First-principles data

Task: estimate the r2SCAN+rVV10 result for single Mo atom on freestanding 1T-SnS2 monolayer with one S vacancy in the top S layer (remark: not checked against measurements; a trap on the path costs more to leave; from below, a trap on the path costs more to leave).
Answer: top-to-bottom penetration barrier (Eb) from the as-landed adsorbed state 0.70 eV and penetration barrier from below, relative to the landing site 1.19 eV